Computed values

| compound | symmetry | system | functional | remark | result |
|---|---|---|---|---|---|
| monoclinic BiLu₃O₃ | C2/m, #12 | - | r²SCAN | - | vibrational free energy (50 K) 42 meV/atom; vibrational free energy (100 K) 38 meV/atom; vibrational free energy (200 K) 19 meV/atom; vibrational free energy (298 K) -8 meV/atom; vibrational free energy (600 K) -134 meV/atom; vibrational free energy (1000 K) -359 meV/atom |
| stannite SnCdAg₂Se₄ | - | hole carriers | r2SCAN+SOC | The undoped crystal's own electrons and holes change the coefficient by 10 μV/K or more up to 10¹⁸ per cm³ at 300 K, up to 10¹⁹ at 600 K and up to 10²⁰ at 900 K, and the second set's often at heavier doping and lower temperature too. Those values, of which some even have their sign reversed, hang on the gap, and on giving electrons and holes the same relaxation time. r2SCAN usually makes a gap too narrow. HSE06 gives these bands a gap of 0.65 eV | Seebeck coefficient at 900 K (doping 1e+18 per cm³) -75 μV/K; Seebeck coefficient at 900 K (doping 1e+19 per cm³) 4 μV/K; Seebeck coefficient at 900 K (doping 1e+20 per cm³) 280 μV/K; Seebeck coefficient at 900 K (doping 1e+21 per cm³) 156 μV/K |
| orthorhombic gadolinium tritelluride | Cmcm, #63 | - | r2SCAN+rVV10 | - | states at Fermi level with spin-orbit coupling 0.21 per eV per atom |
| BaSrNi2O6 | P-6m2 | - | r2SCAN and r2SCAN+U | - | refractive indices for light polarised (across c) 2.110; refractive indices for light polarised (along c) 2.820 |